Si8Ge5Sn3 [P1, #1], neutral point defect V_{Ge} (site 2 of 5), pure-element reservoirs, 32-atom supercell / DFT-HSE06 (remark: doubtful: it includes the strain energy of another functional's geometry) / formation energy: 3.18 eV
NbMoN2 [P-6m2, #187], neutral point defect V_{Nb}, pure-element reservoirs, 36-atom supercell / PET-OMat-S (machine-learned potential) / formation energy: 0.48 eV
WTiMo2S8 [Imm2, #44], neutral point defect S_{Mo}, pure-element reservoirs, 24-atom supercell / rVV10 / formation energy: 5.40 eV
Zr3Mo3N4 [R32, #155], neutral point defect N_{i}, pure-element reservoirs, 40-atom supercell / DFT-r2SCAN / formation energy: -0.97 eV
Hf3VC4 [Pm-3m, #221], neutral point defect Vac_{Hf}, pure-element reservoirs, 32-atom supercell / DFT-r2SCAN / formation energy: 7.45 eV
YCrPt6 [P4/mmm, #123], neutral point defect V_{Pt} (next to 4 Cr and 8 Pt), pure-element reservoirs, 32-atom supercell / DFT-r2SCAN / formation energy: 1.83 eV
Ti3VSi2Ge2 [Pmmm], neutral V-on-Ti antisite (site 2 of 3), 32-atom cell, from the pure elements / DFT-HSE06 (remark: doubtful: it includes the strain energy of another functional's geometry) / formation energy: 0.64 eV
TiNb2 [I4/mmm], neutral Ti vacancy, 27-atom cell, Nb-rich / DFT-r2SCAN / formation energy: 2.34 eV
BaPd2GeAs [I4/mmm, #139], neutral point defect V_{Pd} (5-fold site), pure-element reservoirs, 30-atom supercell / DFT-r2SCAN / formation energy: 1.57 eV
W2AgCuAl8 [P312], neutral W vacancy (next to 9 Al and 3 Cu), 36-atom cell, from the pure elements / DFT-r2SCAN / formation energy: 1.32 eV
MgTl2SnTe4 [I-42m], neutral Sn interstitial, 32-atom cell, from the pure elements / DFT-PBEsol (remark: doubtful) / formation energy: 1.64 eV
Au7CuAl2 [I4/mmm, #139], neutral point defect Cu_{Au} (11-fold site), pure-element reservoirs, 30-atom supercell / r2SCAN+D3(BJ) / formation energy: 0.42 eV